Calculated properties

Crystal; Symmetry; Theory; Elastic Debye temperature [K]
ScGaF6; #148; GGA-PBE; 378.0